Simulation summary

| Compound | Case | Functional | Remark | ¹⁷O NMR quadrupolar coupling parameter C_Q [MHz] | Quadrupolar asymmetry |
|---|---|---|---|---|---|
| a-InGaZnO4 obtained at a quenching rate of 3 K ps⁻¹ | O atom (neighbours Ga at 1.94 Å (which has 5 O), Zn at 2.01 Å (4 O), In at 2.06 Å (4 O); 2.79 Å from the defect) at an O vacancy (charge 0; the missing O was bonded to 1 Ga and 2 Zn; nearest metals Ga at 1.4 Å, Zn at 1.8 Å, Zn at 1.9 Å, Ga at 2.9 Å and Ga at 3.0 Å) | r2SCAN | such values missed their lab check; a learned potential made the glass; the sign means little, as η is near 1 | 4.58 | 0.95 |